monoclinic BaSrBi2O6 (No. 8) by PBEsol (remark: doubtful: the cell and its end members may not have kept one structure) => formation energy referenced to the C2/m phases of BaBiO3 and SrBiO3 3.594 meV atom⁻¹